Computed values

Within r²SCAN, Yb3OSF5 (Pm) is found to have a ΔHf of -3.68 eV atom⁻¹.

Within r2SCAN+rVV10, Br4 Eu1 Li1 (I41/a) is found to have a ΔHf of -1.79 eV atom⁻¹.